Computed values

formula; symmetry; theory; calculated lowest direct bandgap [eV]
Be1 Cd2 Te4 Zn1; R3m; r²SCAN; 1.497